Computed values

| crystal | space group | functional | average volume of vanadium atoms by Bader partitioning [Å³] | average volume of nickel atoms by Bader partitioning [Å³] | average volume of copper atoms by Bader partitioning [Å³] | average volume of zinc atoms by Bader partitioning [Å³] |
|---|---|---|---|---|---|---|
| VNiCuZn | P4mm | r2SCAN | 10.7 | 12.7 | 13.3 | 11.6 |